PBEsol run on tetragonal YNbO4 [I41/a] finished: static permittivity = 21.0